Calculated properties

a cluster of 4 Nb atoms on Si(111) with each top Si atom bonded to one CH3 (most stable cluster geometry obtained, surface reaction not included) was studied in rev-vdW-DF2 (remark: the same calculation in r2SCAN+rVV10 missed its lab check; rests on an intact structure that is metastable against reacting with the surface), where its energy per atom relative to the bulk metal equals 3.31 eV and its energy to split into adsorbed clusters of 2 and 2 atoms equals 5.04 eV.